Computed values

r²SCAN+rVV10 run on Sr2HgBiP (P21/m) finished: imaginary part of the interband dielectric function at 3 eV = 9.8, imaginary part of the interband dielectric function at 5 eV = 6.3